Calculated properties

3C-SiC (F-43m), Pb on Si's site by r²SCAN => distance from the Pb atom to its nearest neighbour, C (charge 0) 2.14 Å, displacement of the Pb atom from the lattice site (charge 0) 0.00 Å
gaseous CF3C(OH)CHC(O)CH2 by ωB97M-V//ωB97X-D3(BJ) (remark: not checked against measurements) => adiabatic ionization energy (the cation is rearranged) 8.16 eV
clean Mo(110) surface, reaction [C4H7O]* + Mo(NtBu)2(NMe2)2 → NMe2* + [C4H7O]Mo(NtBu)2(NMe2)* (Mo(NtBu)2(NMe2)2 = bis(tert-butylimido)bis(dimethylamido)molybdenum) at a full inhibitor layer of butanal (bound by butanal → C4H7O* + ½ H2; 5.9 per nm²), supercell area 1.54 nm², p_gas = 10 Pa by transition-state theory on optB88-vdW//r²SCAN+rVV10 (remark: not checked against measurements; a structure isn't fully relaxed; from a constrained structure, not a true saddle; the final products' energy is unknown; with estimated vibrations) => log10 of the net rate per site in s⁻¹, ignoring competing reactions (150 °C) -65.0, log10 of the net rate per site in s⁻¹, ignoring competing reactions (250 °C) -53.8, log10 of the net rate per site in s⁻¹, ignoring competing reactions (350 °C) -46.2
β-Si₃N₄, interstitial H complexed with Ti incorporated on the Si sublattice, defect charge of -1 by r²SCAN => Bader charge of N (mean over 2 atoms 2.9 Å from the defect's centre) -2.30 e, Bader charge of Si (one atom 3.0 Å from the defect's centre) 3.09 e, Bader charge of Si (mean over 2 atoms 3.1 Å from the defect's centre) 3.08 e, Bader charge of Si (mean over 2 atoms 3.2 Å from the defect's centre) 3.09 e
short-circuited TiN(111)/Hf₀.₅Zr₀.₅O₂(001)/TiN(111) capacitor with a polar Pca2_1 film and Ti-terminated electrodes, 8 cation planes thick, ordered alloy, rock-salt TiN strained to fit the film, abrupt single-domain model, polarization counted from cubic fluorite, with 1/6 O removed for each outermost cation at its top interface, polarized toward the top interface by PBEsol with a finer k-mesh on r²SCAN+rVV10 geometries (remark: not checked against measurements; the reference film became distorted at an interface; includes any change in the interface's reconstruction) => energy change from the stoichiometric interface (relative to O2 at 0 K, uncorrected) 6.18 eV per O removed
indium gallium oxide (amorphous, 1 In per 5 Ga), In atom (bonded to 6 O; 3.26 Å from the defect) at interstitial H (charge +1; as a hydroxyl; nearest metals Ga at 2.3 Å, Ga at 2.4 Å, Ga at 2.5 Å, In at 3.1 Å and In at 3.2 Å) by r²SCAN (remark: such values missed their lab check, which had only other elements; a learned potential made the glass) => quadrupole coupling C_Q of ¹¹⁵In 76 MHz, field-gradient asymmetry η 0.55
amorphous InGaZnO4, O atom (of a hydroxyl; neighbours Zn at 1.98 Å (which has 4 O), In at 2.32 Å (6 O), In at 2.37 Å (7 O); H at 0.990 Å; 0.99 Å from the defect) at interstitial H (charge -1; as a hydroxyl; nearest metals In at 2.6 Å, Zn at 2.6 Å, Ga at 2.7 Å, In at 2.7 Å and In at 2.7 Å) by HSE06 on r²SCAN geometries (remark: such values missed their lab check; a learned potential made the glass; metals trap two of the electrons, and in HSE06 such forms are almost never as stable as charge +1) => quadrupole coupling C_Q of ¹⁷O -4.65 MHz, field-gradient asymmetry η 0.68
a-Al₂O₃ with a surface OH coverage of 7.2 per nm², reaction O-H* + MoCl5 → O-MoCl4* + HCl at a full inhibitor layer of CF3C2H4SH (bound by CF3C2H4SH + OH* → C3H4SF3* + H2O; 2.7 per nm²), 1.11 nm² of surface per supercell by r²SCAN+rVV10 (remark: not checked against measurements; an unconfirmed saddle; one patch of a glass that a learned potential made; other bonds change too; the slab has a lower form) => transition-state energy (relative to the separated reactants) 0.21 eV, activation barrier (from the adsorbed state) 2.06 eV, shift of the transition-state energy by the inhibitor (inhibited less uninhibited surface, each at its best site) 1.52 eV
Ge, interstitial Zn by DD-RSH-CAM => distance from the Zn atom to its nearest neighbour, Ge (charge +2) 2.56 Å, distance from the Zn atom to its nearest neighbour, Ge (charge +1) 2.54 Å, distance from the Zn atom to its nearest neighbour, Ge (charge 0) 2.55 Å
Al(CH3CH(CH2)CH3)2(dmap) adsorbed on Al-terminated θ-CuAl2(001), dmap: 1-dimethylamino-2-propoxide by rev-vdW-DF2 => C-O bond length within the adsorbate 1.45 Å, longest C-N bond length within the adsorbate 1.49 Å
an adatom of Ni on free-standing monolayer 1T-SnSe2 by HSE (remark: such sites, shapes and spins missed their lab check) => height of the Ni atom above the sheet's outer atomic plane (charge +1) 0.16 Å, Bader charge of the Ni atom (charge +1) 0.38 e, net spin moment (charge 0) 2 μB, distance from the Ni atom to its nearest neighbour, Se (charge 0) 2.37 Å, height of the Ni atom above the sheet's outer atomic plane (charge 0) 0.14 Å, Bader charge of the Ni atom (charge 0) 0.45 e
HfCl₄ adsorption on the pristine WC(0001) slab with W termination, molecularly adsorbed at 1.14 per nm² by vdW-DF2 (remark: partly dissociated, with a bond stretched by over 18%; at best metastable, as a reacted form is lower in r2SCAN+rVV10) => shortest bond from adsorbate Hf to surface W 2.91 Å
CuAu-type MgIn by PBEsol + Boltzmann transport (remark: the same calculation in r2SCAN missed its lab check) => electron mean free path at 295 K, as ρλ over the phonon-limited resistivity (along a) 15.5 nm, electron mean free path at 295 K, as ρλ over the phonon-limited resistivity (along c) 14.1 nm, current-weighted electron mean free path at 295 K (along a) 16.2 nm, current-weighted electron mean free path at 295 K (along c) 14.9 nm
cuprite (Cu₂O), Mn incorporated on the Cu sublattice by HSE => distance from the Mn atom to its nearest neighbour, O (charge +1) 1.90 Å, displacement of the Mn atom from the lattice site (charge +1) 0.00 Å, distance from the Mn atom to its nearest neighbour, O (charge 0) 1.89 Å, displacement of the Mn atom from the lattice site (charge 0) 0.01 Å
AlN, Sn incorporated on the Al sublattice, total magnetization (μB): 0 for q = +1, 1 for q = 0 by HISS + one-dimensional multiphonon theory with HSE06 coupling (remark: one charge is never the lowest (negative U); from an extrapolated curve; near or past the s-wave limit, so it only shows fast capture; such values missed their lab check badly, and real capture can be far faster) => direct multiphonon capture cross-section at 300 K (electron capture at charge +1) 3.3e-12 cm²
alpha-quartz SiO2 (P3221), Pb on Si's site, charge 0, atom: O with 1 Si at 1.62 Å and 1 Pb at 2.01 Å, 2.0 Å from the defect by HSE06 ΔSCF on r²SCAN geometries (remark: such values missed their lab check) => core-level O 1s binding-energy shift (relative to the perfect crystal) -0.85 eV